Calculations on Zr3Zn2Ga4 (C2/m) with r²SCAN yield a CIE L* of 75, a CIE a* of 0.00, a CIE b* of 3 and a colour coordinate C* (CIELAB) of 3.
Calculations on VAlSc2O6 (R3, No. 146) with r2SCAN+U yield a DOS effective mass md* of the conduction band of 10 m_e, an effective DOS Nc (T = 300 K) of 8.5e+20 cm^-3, an energy separation to the next conduction band of the same spin of 0.94 eV, an effective hole mass of 13 m_e, a valence band DOS mass of 16 m_e and an effective density of states for holes at T = 300 K of 1.6e+21 cm^-3.